First-principles data

## half-Heusler MnPtSn
DFT (PBEsol) results
formation energy: -0.27 eV/atom